Simulation summary

In the lab, unstrained BiSBr (Pnma) shows an optical gap of 1.96 eV (optical absorption). Within evGW@r2SCAN, BiSBr (P2$_{1}$/m, no. 11) (-0.8% (100) biaxial strain) is found to have a calculated VBM–CBM gap of 2.64 eV.